Computed values

Calculations on alunite (KAl3(SO4)2(OH)6) with rVV10 yield an a-axis length of 7.048 Å and a lattice parameter c of 17.187 Å. In experiments on KAl3(SO4)2(OH)6 (R-3m), a = 6.97, c = 17.27 Å (alunite).